* rhombohedral Cu2MgRh4S8 [#166]: r2SCAN mean Bader basin volume (Cu) 14.6 Å³, mean Bader basin volume (Mg) 5.4 Å³, mean Bader basin volume (Rh) 13.9 Å³, mean Bader basin volume (S) 19.7 Å³
* monoclinic RbAcSiO4 [#11]: r2SCAN mean Bader basin volume (Rb) 28.0 Å³, mean Bader basin volume (Ac) 22.1 Å³, mean Bader basin volume (Si) 2.8 Å³, mean Bader basin volume (O) 18.1 Å³
* cubic Laves phase lanthanum dialuminide: r2SCAN mean Bader basin volume (La) 23.6 Å³, mean Bader basin volume (Al) 21.8 Å³
* SrAu2In [R-3m]: r2SCAN mean Bader basin volume (Sr) 19.6 Å³, mean Bader basin volume (Au) 29.6 Å³, mean Bader basin volume (In) 22.6 Å³
* hexagonal Hf4AuZnN2 [#187]: r2SCAN mean Bader basin volume (Hf) 13.6 Å³, mean Bader basin volume (Au) 25.2 Å³, mean Bader basin volume (Zn) 22.0 Å³, mean Bader basin volume (N) 11.9 Å³
* hexagonal Gd6FeBi2 [#189]: r²SCAN+rVV10 mean Bader basin volume (Gd) 23.7 Å³, mean Bader basin volume (Fe) 32.1 Å³, mean Bader basin volume (Bi) 41.3 Å³
* monoclinic BaSF [#12]: r2SCAN mean Bader basin volume (Ba) 24.7 Å³, mean Bader basin volume (S) 29.1 Å³, mean Bader basin volume (F) 14.6 Å³
* monoclinic Rb5I3Br2 [#12]: r²SCAN+rVV10 mean Bader basin volume (Rb) 30.4 Å³, mean Bader basin volume (I) 62.9 Å³, mean Bader basin volume (Br) 50.7 Å³
* SnC5ONH4SCl [P-1]: r²SCAN+rVV10 mean Bader basin volume (Cl) 32.5 Å³
* MTT-type zeolite silica [#59]: r2SCAN mean Bader basin volume (Si) 2.7 Å³, mean Bader basin volume (O) 18.7 Å³
* Sc6SnGe2S3 [C2/m]: r2SCAN mean Bader basin volume (Sc) 11.4 Å³, mean Bader basin volume (Sn) 33.6 Å³, mean Bader basin volume (Ge) 30.1 Å³, mean Bader basin volume (S) 26.6 Å³
* triclinic Mg3Fe4V6O24 [#2]: r²SCAN+U mean Bader basin volume (Mg) 5.2 Å³, mean Bader basin volume (Fe) 7.7 Å³, mean Bader basin volume (V) 7.4 Å³, mean Bader basin volume (O) 15.2 Å³
* monoclinic Y4Al5Si2 [#10]: r2SCAN mean Bader basin volume (Y) 17.0 Å³, mean Bader basin volume (Al) 23.2 Å³, mean Bader basin volume (Si) 26.8 Å³
* tetragonal Ca7Ni4Ge13 [#83]: r2SCAN mean Bader basin volume (Ca) 13.3 Å³, mean Bader basin volume (Ni) 15.2 Å³, mean Bader basin volume (Ge) 23.3 Å³
* tetragonal Y2Ru5GeB2 [#127]: r2SCAN mean Bader basin volume (Y) 12.7 Å³, mean Bader basin volume (Ru) 16.6 Å³, mean Bader basin volume (Ge) 14.7 Å³, mean Bader basin volume (B) 8.2 Å³
* tetragonal Fe4Pt5Cu [#123]: r2SCAN mean Bader basin volume (Fe) 10.0 Å³, mean Bader basin volume (Pt) 17.6 Å³, mean Bader basin volume (Cu) 10.3 Å³
* monoclinic Ca4SiBi [#15]: r2SCAN mean Bader basin volume (Ca) 21.0 Å³, mean Bader basin volume (Si) 44.7 Å³, mean Bader basin volume (Bi) 63.0 Å³
* orthorhombic tantalum hemicarbide [#58]: r2SCAN mean Bader basin volume (Ta) 15.0 Å³, mean Bader basin volume (C) 11.3 Å³
* NiPdS2 [P-4m2]: r2SCAN mean Bader basin volume (Ni) 13.2 Å³, mean Bader basin volume (Pd) 17.9 Å³, mean Bader basin volume (S) 18.7 Å³
* orthorhombic MgPtZn [#63]: r2SCAN mean Bader basin volume (Mg) 6.2 Å³, mean Bader basin volume (Pt) 29.2 Å³, mean Bader basin volume (Zn) 14.3 Å³
* monoclinic Rb2GdGaSi4O12 [#15]: r2SCAN mean Bader basin volume (Rb) 26.9 Å³, mean Bader basin volume (Gd) 14.8 Å³, mean Bader basin volume (Ga) 8.6 Å³, mean Bader basin volume (Si) 2.8 Å³, mean Bader basin volume (O) 17.5 Å³
* tetragonal La2IrCu3Sn4 [#115]: r2SCAN mean Bader basin volume (La) 23.2 Å³, mean Bader basin volume (Ir) 24.9 Å³, mean Bader basin volume (Cu) 16.9 Å³, mean Bader basin volume (Sn) 23.7 Å³
* orthorhombic NaW2O5(AsO4) [#19]: r2SCAN mean Bader basin volume (Na) 9.5 Å³, mean Bader basin volume (W) 8.9 Å³, mean Bader basin volume (As) 7.5 Å³, mean Bader basin volume (O) 15.5 Å³
* triclinic C39H31NO4S [#1]: r²SCAN+rVV10 mean Bader basin volume (C) 10.7 Å³, mean Bader basin volume (H) 6.8 Å³, mean Bader basin volume (O) 16.8 Å³, mean Bader basin volume (N) 10.8 Å³, mean Bader basin volume (S) 5.6 Å³